{"compound": "MoSSe", "system": "sheet", "method": "TPSS", "E_vac − E_CBM [eV]": 4.16}
{"compound": "rhombohedral ordered AlP₀.₇₅As₀.₂₅", "space_group": "R3m, no. 160", "system": "(11-20) face, film thickness 9.8 Å", "method": "r2SCAN", "E_vac − E_CBM [eV]": 4.60}
{"compound": "SnGeO4", "space_group": "P-421m", "system": "(100) surface, 4.6 Å film", "method": "RPBE", "E_vac − E_CBM [eV]": 5.62}
{"compound": "Mg3ZnO4", "space_group": "C2/m", "system": "(010) surface, 7.5 Å film", "method": "PBEsol", "E_vac − E_CBM [eV]": 3.26}